With PET-OMat-S (machine-learned potential), we obtain for neutral V_Si in beta-silicon nitride (28-atom cell, Si-rich) a formation energy of 11.24 eV.
Calculations on a neutral Ge vacancy in Ni2ZnGe (Fm-3m) (32-atom cell, from the pure elements) with GGA-PBEsol yield a formation energy of 1.72 eV.